Relaxed structures from a DFT study of the reaction O-H* + SbCl3 → O-SbCl2* + HCl (first ligand exchange) on α-cristobalite SiO2(101) with 4.9 single silanols per nm²

They can include metastable forms and reference structures, such as a clean host or a free molecule. Learned potentials proposed many of the starting structures, and made any amorphous part.

A slab (Cl3H16O64SbSi32), relaxed in r2SCAN+rVV10 with the first 40 atoms held:
116
Lattice="12.8567 0 0 -2.0524 12.6918 0 0 0 25" pbc="T T F"
H 7.08 2.814 6
H 3.353 5.987 6
H -0.375 9.16 6
H 8.755 12.333 6
H 1.73 0.184 6.474
H 10.859 3.357 6.474
H 7.132 6.53 6.474
H 3.405 9.703 6.474
O 5.86 1.102 7.332
O 2.133 4.275 7.332
O 11.262 7.448 7.332
O 7.535 10.621 7.332
Si 6.589 2.542 7.355
Si 2.862 5.715 7.355
Si -0.866 8.888 7.355
Si 8.264 12.061 7.355
Si 2.254 0.295 7.843
O 9.267 0.518 7.774
Si 11.383 3.467 7.843
O 5.539 3.691 7.774
Si 7.656 6.64 7.843
O 1.812 6.864 7.774
Si 3.929 9.813 7.843
O 10.941 10.037 7.774
O 0 2.816 7.898
O 9.129 5.989 7.898
O 5.402 9.162 7.898
O 1.675 12.335 7.898
Si 5.232 0.017 8.345
O 2.383 1.84 8.29
Si 1.505 3.19 8.345
O 11.512 5.013 8.29
Si 10.634 6.363 8.345
O 7.785 8.186 8.29
Si 6.907 9.536 8.345
O 4.058 11.358 8.29
O 7.806 2.577 8.414
O 4.078 5.75 8.414
O 0.351 8.923 8.414
O 9.481 12.096 8.414
Si 9.108 1.721 8.849
Si 5.378 4.889 8.85
Si 10.774 11.237 8.848
O 10.407 2.679 8.862
O 6.677 5.849 8.864
Si 1.653 8.067 8.855
O 2.953 9.024 8.863
O -0.774 12.186 8.866
O 5.259 0.638 9.834
O 1.522 3.833 9.825
O 10.661 7.016 9.818
O 6.904 10.182 9.825
O 8.941 1.141 10.346
O 5.195 4.275 10.332
O 10.521 10.653 10.331
O 1.495 7.511 10.367
O 9.188 5.366 11.22
Si 4.594 0.406 11.283
O 0.111 2.161 11.264
Si 0.876 3.588 11.28
Si 9.985 6.773 11.257
O 5.468 8.554 11.29
Si 6.257 9.971 11.284
O 1.736 11.692 11.262
O 3.588 1.626 11.605
O -0.147 4.79 11.626
O 8.97 7.983 11.593
O 5.257 11.184 11.645
Si 11.044 10.842 11.849
Si 9.44 1.383 11.867
Si 5.686 4.498 11.859
Si 1.938 7.719 11.912
O -0.349 10.18 11.99
O 10.897 0.749 12.131
O 7.161 3.901 12.111
O 9.571 2.954 12.211
O 5.795 6.078 12.167
O 3.417 7.14 12.209
O -1.648 12.401 12.227
O 2.014 9.282 12.331
O 5.746 0.418 12.419
Si 12.451 1.099 12.383
O 2.048 3.621 12.395
Si 8.702 4.306 12.354
O 11.144 6.781 12.384
Si 4.988 7.45 12.375
O 7.437 9.985 12.387
Si 1.15 10.652 12.356
Si 8.738 9.098 12.745
O 8.371 0.645 12.828
Si 3.363 2.749 12.754
O 4.642 3.738 12.831
Si -0.39 5.927 12.757
O 0.885 6.919 12.841
O 10.023 10.075 12.845
Si 5.059 12.328 12.782
O 8.918 4.977 13.821
O 1.266 11.441 13.766
O -0.175 1.731 13.861
O 5.288 8.014 13.881
O 8.344 8.374 14.15
H 0.732 1.712 14.195
O 3.013 2.035 14.172
H 9.812 4.917 14.184
O -0.767 5.251 14.186
H 6.213 8.093 14.168
O 4.844 11.668 14.25
H 3.453 1.201 14.37
H 8.779 7.546 14.378
H -0.234 4.519 14.508
H 1.1 11.031 14.629
H 5.587 11.595 14.856
Sb 3.395 9.204 15.372
Cl 2.955 7.032 16.178
Cl 1.677 10.283 16.701
Cl 5.211 9.672 16.81

A slab (Cl3H16O64SbSi32), relaxed in r2SCAN+rVV10 with the first 40 atoms held:
116
Lattice="12.8567 0 0 -2.0524 12.6918 0 0 0 25" pbc="T T F"
H 7.08 2.814 6
H 3.353 5.987 6
H -0.375 9.16 6
H 8.755 12.333 6
H 1.73 0.184 6.474
H 10.859 3.357 6.474
H 7.132 6.53 6.474
H 3.405 9.703 6.474
O 5.86 1.102 7.332
O 2.133 4.275 7.332
O 11.262 7.448 7.332
O 7.535 10.621 7.332
Si 6.589 2.542 7.355
Si 2.862 5.715 7.355
Si -0.866 8.888 7.355
Si 8.264 12.061 7.355
Si 2.254 0.295 7.843
O 9.267 0.518 7.774
Si 11.383 3.467 7.843
O 5.539 3.691 7.774
Si 7.656 6.64 7.843
O 1.812 6.864 7.774
Si 3.929 9.813 7.843
O 10.941 10.037 7.774
O 0 2.816 7.898
O 9.129 5.989 7.898
O 5.402 9.162 7.898
O 1.675 12.335 7.898
Si 5.232 0.017 8.345
O 2.383 1.84 8.29
Si 1.505 3.19 8.345
O 11.512 5.013 8.29
Si 10.634 6.363 8.345
O 7.785 8.186 8.29
Si 6.907 9.536 8.345
O 4.058 11.358 8.29
O 7.806 2.577 8.414
O 4.078 5.75 8.414
O 0.351 8.923 8.414
O 9.481 12.096 8.414
Si 5.377 4.891 8.85
Si 1.645 8.063 8.848
Si 10.782 11.238 8.85
Si 9.109 1.722 8.85
O 10.409 2.678 8.862
O 6.677 5.85 8.865
O 2.952 9.015 8.867
O -0.772 12.193 8.864
O 5.251 0.636 9.834
O 1.554 3.846 9.815
O 10.659 7.021 9.817
O 6.899 10.143 9.847
O 5.193 4.291 10.338
O 1.397 7.477 10.33
O 10.597 10.664 10.347
O 8.946 1.155 10.353
O 0.176 2.121 11.208
O 9.224 5.345 11.214
Si 4.638 0.401 11.303
Si 0.906 3.564 11.258
Si 10.017 6.755 11.269
Si 6.299 9.946 11.334
O 1.836 11.658 11.342
O 5.467 8.557 11.382
O 3.598 1.588 11.643
O -0.153 4.728 11.608
O 9.001 7.948 11.651
O 5.318 11.176 11.701
Si 1.94 7.614 11.845
Si 9.48 1.386 11.867
Si 5.706 4.49 11.861
O 3.412 6.962 11.939
Si -1.73 10.851 11.866
O 10.946 0.753 12.084
O 7.183 3.881 12.072
O -0.263 10.201 12.05
O 9.602 2.953 12.234
O 5.814 6.058 12.233
Si 8.716 4.298 12.347
O 2.089 9.166 12.278
O -1.587 12.41 12.262
O 5.823 0.476 12.397
Si 12.495 1.101 12.353
O 2.07 3.608 12.38
O 11.195 6.75 12.375
Si 4.914 7.392 12.351
O 7.5 9.946 12.415
Si 1.276 10.556 12.385
O 8.443 0.638 12.847
Si 3.381 2.742 12.761
O 4.672 3.713 12.834
Si -0.369 5.857 12.751
O 0.927 6.826 12.83
Si 8.823 9.088 12.789
O 10.089 10.09 12.838
Si 5.112 12.354 12.8
O -0.155 1.803 13.809
O 8.87 4.993 13.81
O 4.991 7.961 13.874
O 1.517 11.213 13.861
H 0.737 1.751 14.178
O 3.01 2.079 14.2
H 9.753 4.978 14.204
O -0.728 5.15 14.169
H -0.392 4.26 14.323
H 8.52 7.483 14.344
O 8.633 8.437 14.263
O 4.944 11.776 14.306
H 3.549 1.35 14.519
H 5.014 7.311 14.589
H 1.475 10.627 14.622
H 4.079 11.443 14.577
Sb 6.166 9.63 15.895
Cl 3.817 9.783 16.401
Cl 6.318 7.354 16.624
Cl 6.875 10.58 17.931

A slab (Cl3H16O64SbSi32), relaxed in r2SCAN+rVV10 with the first 40 atoms held:
116
Lattice="12.8567 0 0 -2.0524 12.6918 0 0 0 25" pbc="T T F"
H 7.08 2.814 6
H 3.353 5.987 6
H -0.375 9.16 6
H 8.755 12.333 6
H 1.73 0.184 6.474
H 10.859 3.357 6.474
H 7.132 6.53 6.474
H 3.405 9.703 6.474
O 5.86 1.102 7.332
O 2.133 4.275 7.332
O 11.262 7.448 7.332
O 7.535 10.621 7.332
Si 6.589 2.542 7.355
Si 2.862 5.715 7.355
Si -0.866 8.888 7.355
Si 8.264 12.061 7.355
Si 2.254 0.295 7.843
O 9.267 0.518 7.774
Si 11.383 3.467 7.843
O 5.539 3.691 7.774
Si 7.656 6.64 7.843
O 1.812 6.864 7.774
Si 3.929 9.813 7.843
O 10.941 10.037 7.774
O 0 2.816 7.898
O 9.129 5.989 7.898
O 5.402 9.162 7.898
O 1.675 12.335 7.898
Si 5.232 0.017 8.345
O 2.383 1.84 8.29
Si 1.505 3.19 8.345
O 11.512 5.013 8.29
Si 10.634 6.363 8.345
O 7.785 8.186 8.29
Si 6.907 9.536 8.345
O 4.058 11.358 8.29
O 7.806 2.577 8.414
O 4.078 5.75 8.414
O 0.351 8.923 8.414
O 9.481 12.096 8.414
Si 10.78 11.239 8.837
Si 9.107 1.718 8.853
O 10.406 2.677 8.862
Si 5.378 4.892 8.851
O 6.679 5.848 8.863
Si 1.651 8.064 8.851
O 2.951 9.023 8.863
O -0.774 12.193 8.865
O 5.242 0.654 9.829
O 1.522 3.843 9.821
O 10.635 7.007 9.826
O 6.93 10.175 9.828
O 8.944 1.121 10.345
O 5.19 4.309 10.346
O 1.468 7.479 10.345
O 10.58 10.626 10.316
Si 4.604 0.444 11.292
O 0.06 2.228 11.269
Si 0.86 3.633 11.273
O 9.206 5.395 11.316
Si 9.997 6.804 11.294
O 5.479 8.54 11.267
Si 6.273 9.949 11.282
O 1.763 11.722 11.312
O 3.594 1.656 11.632
O -0.136 4.851 11.62
O 9.015 8.04 11.64
O 5.271 11.171 11.62
Si -1.757 10.892 11.816
Si 9.434 1.357 11.874
Si 5.704 4.528 11.868
Si 1.979 7.692 11.868
O 10.901 0.731 12.139
O 7.163 3.887 12.092
O 3.444 7.067 12.094
O -0.304 10.239 12.068
O -1.597 12.466 12.12
O 9.562 2.931 12.193
O 5.84 6.097 12.219
O 2.106 9.266 12.213
O 5.778 0.47 12.402
Si 12.448 1.121 12.358
O 2.031 3.638 12.39
Si 8.7 4.284 12.391
O 11.184 6.839 12.389
Si 4.985 7.456 12.372
O 7.429 9.961 12.414
Si 1.237 10.61 12.363
O 8.379 0.598 12.837
Si 3.363 2.802 12.757
O 4.645 3.779 12.84
Si -0.361 5.98 12.766
O 0.936 6.941 12.845
Si 8.788 9.167 12.784
O 10.043 10.202 12.829
Si 5.049 12.301 12.763
O -0.149 1.67 13.867
O 8.847 4.85 13.899
O 5.172 8.085 13.859
O 1.34 11.187 13.889
H 0.776 1.783 14.125
O 2.985 2.141 14.199
O -0.731 5.308 14.198
O 4.693 11.619 14.194
H 9.738 4.954 14.253
H 6.024 7.946 14.287
O 8.534 8.534 14.251
H 2.199 11.144 14.328
H 5.223 10.875 14.494
H 3.619 1.569 14.638
H -0.142 4.654 14.581
H 9.3 8.32 14.796
Cl -0.974 8.709 15.37
Sb -1.175 11.073 15.462
Cl 9.776 11.062 16.848
Cl 0.42 11.436 17.156

A slab (Cl3H16O64SbSi32), relaxed in r2SCAN+rVV10 with the first 40 atoms held:
116
Lattice="12.8567 0 0 -2.0524 12.6918 0 0 0 25" pbc="T T F"
H 7.08 2.814 6
H 3.353 5.987 6
H -0.375 9.16 6
H 8.755 12.333 6
H 1.73 0.184 6.474
H 10.859 3.357 6.474
H 7.132 6.53 6.474
H 3.405 9.703 6.474
O 5.86 1.102 7.332
O 2.133 4.275 7.332
O 11.262 7.448 7.332
O 7.535 10.621 7.332
Si 6.589 2.542 7.355
Si 2.862 5.715 7.355
Si -0.866 8.888 7.355
Si 8.264 12.061 7.355
Si 2.254 0.294 7.843
O 9.266 0.518 7.774
Si 11.383 3.467 7.843
O 5.539 3.691 7.774
Si 7.656 6.64 7.843
O 1.812 6.864 7.774
Si 3.929 9.813 7.843
O 10.942 10.037 7.774
O 0 2.816 7.898
O 9.129 5.989 7.898
O 5.402 9.162 7.898
O 1.675 12.335 7.898
Si 5.232 0.017 8.345
O 2.383 1.84 8.29
Si 1.505 3.19 8.345
O 11.512 5.013 8.29
Si 10.634 6.363 8.345
O 7.785 8.186 8.29
Si 6.907 9.536 8.345
O 4.058 11.358 8.29
O 7.806 2.577 8.414
O 4.078 5.75 8.414
O 0.351 8.923 8.414
O 9.48 12.096 8.414
Si 5.38 4.893 8.848
Si 1.652 8.063 8.848
Si 10.778 11.239 8.846
Si 9.103 1.717 8.851
O 10.408 2.671 8.864
O 6.68 5.85 8.863
O 2.949 9.025 8.864
O -0.773 12.191 8.867
O 5.245 0.66 9.826
O 1.533 3.81 9.836
O 10.645 7.006 9.828
O 6.932 10.204 9.81
O 8.891 1.131 10.34
O 5.204 4.309 10.341
O 1.485 7.458 10.337
O 10.578 10.65 10.339
O 5.512 8.544 11.243
Si 4.628 0.478 11.301
O 0.084 2.205 11.324
Si 0.902 3.6 11.304
O 9.298 5.336 11.32
Si 10.032 6.775 11.303
Si 6.291 9.961 11.264
O 1.783 11.757 11.342
O 3.632 1.694 11.649
O -0.087 4.836 11.629
O 5.27 11.158 11.623
O 9.002 7.964 11.667
Si 5.747 4.543 11.849
Si 2.014 7.693 11.849
Si 9.437 1.321 11.854
Si -1.753 10.862 11.85
O 10.903 0.666 12.001
O -0.277 10.228 12.045
O 7.204 3.888 12.056
O 3.481 7.075 12.093
O 9.587 2.882 12.23
O 5.893 6.114 12.183
O 2.137 9.274 12.158
O -1.618 12.421 12.233
Si 1.261 10.612 12.345
O 5.818 0.494 12.394
Si 12.419 1.085 12.371
O 2.071 3.629 12.42
Si 8.741 4.249 12.393
O 11.232 6.841 12.392
Si 5.027 7.463 12.354
O 7.479 9.987 12.359
O 8.414 0.555 12.847
Si 3.423 2.827 12.797
O 4.695 3.824 12.841
Si -0.313 5.969 12.762
O 0.964 6.967 12.847
Si 8.777 9.123 12.781
O 10.1 10.069 12.849
Si 5.061 12.291 12.763
O 5.23 8.096 13.837
O 12.573 1.71 13.86
O 8.855 4.833 13.897
O 1.344 11.088 13.907
O -0.651 5.307 14.206
H 6.116 8.025 14.216
O 8.39 8.523 14.23
O 4.674 11.608 14.188
O 3.178 2.181 14.26
H 9.735 4.937 14.277
H 2.221 11.205 14.296
H 0.099 1.14 14.534
H -0.14 4.546 14.494
H 5.161 10.828 14.47
H 3.944 1.949 14.789
H 9.064 8.241 14.865
Sb -0.545 9.407 15.264
Cl -1.536 11.486 15.813
Cl 10.692 8.087 16.448
Cl 1.064 9.411 16.969

A slab (Cl2H15O64SbSi32), relaxed in r2SCAN+rVV10 with the first 40 atoms held:
114
Lattice="12.8567 0 0 -2.0524 12.6918 0 0 0 25" pbc="T T F"
H 7.08 2.814 6
H 3.353 5.987 6
H -0.375 9.16 6
H 8.755 12.333 6
H 1.73 0.184 6.474
H 10.859 3.357 6.474
H 7.132 6.53 6.474
H 3.405 9.703 6.474
O 5.86 1.102 7.332
O 2.133 4.275 7.332
O 11.262 7.448 7.332
O 7.535 10.621 7.332
Si 6.589 2.542 7.355
Si 2.862 5.715 7.355
Si -0.866 8.888 7.355
Si 8.264 12.061 7.355
Si 2.254 0.295 7.843
O 9.267 0.518 7.774
Si 11.383 3.467 7.843
O 5.539 3.691 7.774
Si 7.656 6.64 7.843
O 1.812 6.864 7.774
Si 3.929 9.813 7.843
O 10.941 10.037 7.774
O 0 2.816 7.898
O 9.129 5.989 7.898
O 5.402 9.162 7.898
O 1.675 12.335 7.898
Si 5.232 0.017 8.345
O 2.383 1.84 8.29
Si 1.505 3.19 8.345
O 11.512 5.013 8.29
Si 10.634 6.363 8.345
O 7.785 8.186 8.29
Si 6.907 9.536 8.345
O 4.058 11.358 8.29
O 7.806 2.577 8.414
O 4.078 5.75 8.414
O 0.351 8.923 8.414
O 9.481 12.096 8.414
Si 9.099 1.72 8.849
O 10.409 2.667 8.867
Si 5.38 4.893 8.85
O 6.681 5.849 8.862
Si 1.651 8.066 8.853
O 2.953 9.021 8.863
Si 10.779 11.238 8.855
O -0.775 12.194 8.865
O 5.245 0.646 9.827
O 1.538 3.804 9.837
O 10.668 6.981 9.836
O 6.94 10.186 9.818
O 8.842 1.164 10.343
O 5.197 4.325 10.348
O 1.467 7.498 10.355
O 10.586 10.677 10.359
O 9.235 5.283 11.24
O 5.484 8.506 11.203
Si 4.586 0.427 11.281
O 0.048 2.165 11.258
Si 0.874 3.564 11.282
Si 10.007 6.708 11.279
Si 6.266 9.923 11.254
O 1.732 11.709 11.289
O 3.591 1.655 11.597
O -0.129 4.788 11.605
O 8.985 7.911 11.62
O 5.244 11.12 11.597
Si 9.354 1.315 11.868
Si 5.678 4.541 11.879
Si 1.955 7.713 11.886
Si 11.051 10.859 11.901
O 10.826 0.668 11.984
O 7.143 3.904 12.116
O 3.427 7.103 12.125
O -0.33 10.26 12.138
Si 12.339 1.091 12.332
O 9.513 2.868 12.308
O 5.817 6.107 12.25
O 2.054 9.278 12.269
O -1.707 12.423 12.317
O 5.761 0.429 12.389
O 2.006 3.551 12.433
Si 8.688 4.26 12.38
O 11.155 6.705 12.422
Si 4.975 7.48 12.357
O 7.429 9.919 12.377
Si 1.211 10.649 12.403
Si 8.74 9.049 12.75
O 8.341 0.524 12.845
Si 3.379 2.751 12.778
O 4.609 3.796 12.824
Si -0.34 5.902 12.765
O 0.912 6.918 12.839
O 10.01 10.049 12.836
Si 5.005 12.231 12.756
O 12.51 1.697 13.838
O 8.887 4.966 13.838
O 5.197 8.19 13.809
O 1.37 11.295 13.89
H 12.203 2.589 14.035
O 3.264 2.017 14.199
H 9.757 4.884 14.244
O -0.624 5.162 14.188
H 6.094 8.139 14.168
O 8.382 8.337 14.17
H 2.271 11.4 14.228
O 4.651 11.494 14.159
H 8.72 7.447 14.317
H 4.954 10.586 14.279
H 0.109 4.885 14.752
Sb 2.048 1.123 15.42
Cl 1.194 3.2 16.285
Cl 3.734 0.84 17.036

A slab (Cl2H15O64SbSi32), relaxed in r2SCAN+rVV10 with the first 40 atoms held:
114
Lattice="12.8567 0 0 -2.0524 12.6918 0 0 0 25" pbc="T T F"
H 7.08 2.814 6
H 3.353 5.987 6
H -0.375 9.16 6
H 8.755 12.333 6
H 1.73 0.184 6.474
H 10.859 3.357 6.474
H 7.132 6.53 6.474
H 3.405 9.703 6.474
O 5.86 1.102 7.332
O 2.133 4.275 7.332
O 11.262 7.448 7.332
O 7.535 10.621 7.332
Si 6.589 2.542 7.355
Si 2.862 5.715 7.355
Si -0.866 8.888 7.355
Si 8.264 12.061 7.355
Si 2.254 0.295 7.843
O 9.267 0.518 7.774
Si 11.383 3.467 7.843
O 5.539 3.691 7.774
Si 7.656 6.64 7.843
O 1.812 6.864 7.774
Si 3.929 9.813 7.843
O 10.941 10.037 7.774
O 0 2.816 7.898
O 9.129 5.989 7.898
O 5.402 9.162 7.898
O 1.675 12.335 7.898
Si 5.232 0.017 8.345
O 2.383 1.84 8.29
Si 1.505 3.19 8.345
O 11.512 5.013 8.29
Si 10.634 6.363 8.345
O 7.785 8.186 8.29
Si 6.907 9.536 8.345
O 4.058 11.358 8.29
O 7.806 2.577 8.414
O 4.078 5.75 8.414
O 0.351 8.923 8.414
O 9.481 12.096 8.414
Si 9.107 1.72 8.853
O 10.408 2.677 8.863
Si 5.378 4.893 8.854
O 6.68 5.848 8.864
Si 1.65 8.065 8.853
O 2.952 9.021 8.864
Si 10.777 11.237 8.852
O -0.774 12.189 8.865
O 5.234 0.638 9.84
O 1.521 3.838 9.818
O 10.659 7.007 9.822
O 6.946 10.172 9.822
O 10.548 10.664 10.344
O 8.929 1.154 10.356
O 5.189 4.327 10.356
O 1.461 7.497 10.355
O 0.096 2.149 11.238
O 9.201 5.338 11.225
O 5.449 8.527 11.224
Si 4.578 0.411 11.297
Si 0.855 3.581 11.258
Si 9.982 6.757 11.259
Si 6.256 9.932 11.252
O 1.717 11.696 11.274
O -0.181 4.777 11.59
O 8.957 7.959 11.59
O 5.253 11.157 11.561
O 3.588 1.634 11.655
Si 9.403 1.365 11.893
Si 5.664 4.544 11.891
Si 1.92 7.691 11.895
Si 11.038 10.852 11.875
O 10.876 0.762 12.148
O 7.136 3.936 12.139
O 3.399 7.102 12.15
O -0.351 10.21 12.058
O 9.508 2.929 12.276
O 5.782 6.114 12.259
O 2.022 9.254 12.304
O -1.677 12.412 12.267
O 5.747 0.4 12.42
Si 12.43 1.116 12.384
O 2.022 3.631 12.371
Si 8.683 4.311 12.376
O 11.139 6.773 12.39
Si 4.946 7.488 12.369
O 7.398 9.937 12.398
Si 1.173 10.632 12.37
Si -0.404 5.896 12.742
Si 8.723 9.072 12.746
Si 5.038 12.254 12.734
O 8.345 0.574 12.828
Si 3.337 2.781 12.777
O 4.616 3.77 12.848
O 0.873 6.888 12.833
O 9.991 10.071 12.832
O -0.183 1.807 13.838
O 8.909 5.019 13.828
O 5.182 8.19 13.826
O 1.364 11.304 13.828
O 4.789 11.46 14.143
H 0.72 1.759 14.184
O 2.928 2.149 14.21
H 9.808 4.96 14.182
O -0.754 5.172 14.157
H 6.082 8.114 14.174
O 8.368 8.335 14.154
H 5.199 10.587 14.201
H -0.378 4.299 14.318
H 8.731 7.453 14.299
H 3.511 1.541 14.687
Sb 2.253 10.732 15.466
Cl 4.591 0.263 16.238
Cl 0.22 10.341 16.593

A slab (Cl2H15O64SbSi32), relaxed in r2SCAN+rVV10 with the first 40 atoms held:
114
Lattice="12.8567 0 0 -2.0524 12.6918 0 0 0 25" pbc="T T F"
H 7.08 2.814 6
H 3.353 5.987 6
H -0.375 9.16 6
H 8.755 12.333 6
H 1.73 0.184 6.474
H 10.859 3.357 6.474
H 7.132 6.53 6.474
H 3.405 9.703 6.474
O 5.86 1.102 7.332
O 2.133 4.275 7.332
O 11.262 7.448 7.332
O 7.535 10.621 7.332
Si 6.589 2.542 7.355
Si 2.862 5.715 7.355
Si -0.866 8.888 7.355
Si 8.264 12.061 7.355
Si 2.254 0.295 7.843
O 9.267 0.518 7.774
Si 11.383 3.467 7.843
O 5.539 3.691 7.774
Si 7.656 6.64 7.843
O 1.812 6.864 7.774
Si 3.929 9.813 7.843
O 10.941 10.037 7.774
O 0 2.816 7.898
O 9.129 5.989 7.898
O 5.402 9.162 7.898
O 1.675 12.335 7.898
Si 5.232 0.017 8.345
O 2.383 1.84 8.29
Si 1.505 3.19 8.345
O 11.512 5.013 8.29
Si 10.634 6.363 8.345
O 7.785 8.186 8.29
Si 6.907 9.536 8.345
O 4.058 11.358 8.29
O 7.806 2.577 8.414
O 4.078 5.75 8.414
O 0.351 8.923 8.414
O 9.481 12.096 8.414
Si 9.102 1.721 8.847
Si 5.379 4.892 8.849
O 10.41 2.67 8.866
O 6.68 5.849 8.862
Si 1.65 8.064 8.851
O 2.952 9.02 8.864
Si 10.78 11.239 8.853
O -0.774 12.193 8.866
O 5.257 0.653 9.822
O 1.55 3.81 9.833
O 10.683 6.986 9.834
O 6.898 10.176 9.831
O 8.874 1.164 10.345
O 5.196 4.299 10.336
O 1.45 7.485 10.345
O 10.583 10.678 10.357
O 9.232 5.3 11.219
Si 4.614 0.417 11.278
O 0.094 2.148 11.254
Si 0.902 3.555 11.282
Si 10.025 6.711 11.277
O 5.516 8.504 11.299
Si 6.288 9.924 11.305
O 1.797 11.679 11.283
O 3.585 1.617 11.597
O -0.118 4.762 11.613
O 9.018 7.918 11.63
O 5.273 11.116 11.707
Si 9.406 1.346 11.859
Si 5.699 4.506 11.861
Si 1.976 7.673 11.865
Si 11.086 10.848 11.887
O 10.87 0.682 11.998
O 7.168 3.866 12.075
O 3.438 7.031 12.051
O -0.289 10.243 12.074
O 5.84 6.07 12.225
Si 12.391 1.082 12.337
O 9.574 2.902 12.279
O 2.093 9.236 12.254
O -1.662 12.409 12.313
O 5.798 0.456 12.373
O 2.042 3.551 12.425
Si 8.701 4.264 12.353
O 11.171 6.676 12.423
Si 4.97 7.424 12.383
O 7.494 9.937 12.381
Si 1.252 10.606 12.369
Si 3.398 2.725 12.772
O 4.648 3.747 12.817
Si -0.319 5.883 12.764
O 0.934 6.897 12.835
Si 8.788 9.052 12.766
O 10.069 10.041 12.846
Si 5.053 12.292 12.794
O 8.381 0.594 12.852
O -0.264 1.682 13.843
O 8.868 4.968 13.816
O 5.052 8.013 13.884
O 1.385 11.241 13.868
H 12.32 2.584 14.045
O 3.274 1.999 14.195
H 9.726 4.876 14.245
O -0.57 5.138 14.195
H 5.912 8.254 14.245
O 8.461 8.347 14.192
O 4.778 11.595 14.234
H 8.688 7.415 14.286
H 2.258 11.21 14.281
H 0.167 5.023 14.803
H 4.746 12.156 15.013
Sb 2.149 0.911 15.342
Cl 1.346 2.823 16.528
Cl 3.99 0.417 16.759

A slab (Cl2H15O64SbSi32), relaxed in r2SCAN+rVV10 with the first 40 atoms held:
114
Lattice="12.8567 0 0 -2.0524 12.6918 0 0 0 25" pbc="T T F"
H 7.08 2.814 6
H 3.353 5.987 6
H -0.375 9.16 6
H 8.755 12.333 6
H 1.73 0.184 6.474
H 10.859 3.357 6.474
H 7.132 6.53 6.474
H 3.405 9.703 6.474
O 5.86 1.102 7.332
O 2.133 4.275 7.332
O 11.262 7.448 7.332
O 7.535 10.621 7.332
Si 6.589 2.542 7.355
Si 2.862 5.715 7.355
Si -0.866 8.888 7.355
Si 8.264 12.061 7.355
Si 2.254 0.294 7.843
O 9.266 0.518 7.774
Si 11.383 3.467 7.843
O 5.539 3.691 7.774
Si 7.656 6.64 7.843
O 1.812 6.864 7.774
Si 3.929 9.813 7.843
O 10.942 10.037 7.774
O 0 2.816 7.898
O 9.129 5.989 7.898
O 5.402 9.162 7.898
O 1.675 12.335 7.898
Si 5.232 0.017 8.345
O 2.383 1.84 8.29
Si 1.505 3.19 8.345
O 11.512 5.013 8.29
Si 10.634 6.363 8.345
O 7.785 8.186 8.29
Si 6.907 9.536 8.345
O 4.058 11.358 8.29
O 7.806 2.577 8.414
O 4.078 5.75 8.414
O 0.351 8.923 8.414
O 9.48 12.096 8.414
Si 10.775 11.236 8.847
Si 9.105 1.718 8.852
O 10.408 2.673 8.865
Si 5.38 4.894 8.852
O 6.682 5.848 8.863
Si 1.651 8.066 8.856
O 2.953 9.021 8.862
O -0.777 12.191 8.866
O 5.26 0.662 9.826
O 1.509 3.796 9.842
O 10.66 7.006 9.824
O 6.937 10.189 9.817
O 8.914 1.133 10.346
O 10.535 10.642 10.327
O 5.203 4.329 10.355
O 1.473 7.508 10.362
O 9.27 5.303 11.245
O 5.511 8.494 11.215
O 1.746 11.693 11.215
Si 4.592 0.41 11.27
Si 0.874 3.586 11.308
Si 10.008 6.743 11.271
Si 6.279 9.918 11.259
O 0.065 2.184 11.355
O 3.595 1.629 11.627
O -0.118 4.814 11.643
O 8.961 7.922 11.617
O 5.242 11.104 11.611
Si 11.068 10.813 11.844
Si 9.406 1.314 11.878
Si 5.71 4.537 11.881
Si 1.963 7.731 11.893
O -0.314 10.181 11.975
O 10.872 0.673 12.099
O 7.181 3.92 12.105
O 3.434 7.111 12.125
O -1.66 12.375 12.24
O 9.544 2.875 12.267
O 5.813 6.098 12.275
O 2.08 9.295 12.276
Si 1.193 10.646 12.33
O 5.751 0.397 12.404
Si 12.414 1.053 12.396
O 2.057 3.605 12.412
Si 8.731 4.266 12.375
O 11.172 6.794 12.394
Si 4.981 7.478 12.369
O 7.445 9.944 12.379
Si 8.75 9.065 12.749
O 8.347 0.542 12.828
Si 3.396 2.768 12.765
O 4.674 3.746 12.836
Si -0.355 5.958 12.768
O 0.919 6.946 12.849
O 10.045 10.032 12.825
Si 5.028 12.231 12.753
O 8.942 4.933 13.845
O 5.198 8.195 13.817
O 1.261 11.363 13.76
O -0.169 1.67 13.883
O 3.221 2.081 14.231
H 9.839 4.888 14.201
O -0.717 5.285 14.206
H 6.091 8.141 14.185
O 8.377 8.385 14.179
O 4.736 11.526 14.193
H 4.9 10.578 14.278
H 8.837 7.579 14.433
H 2.316 1.904 14.518
H -0.103 1.039 14.608
H -0.127 4.615 14.562
Sb 2.024 12.163 15.349
Cl -0.185 12.621 16.21
Cl 2.311 10.092 16.445
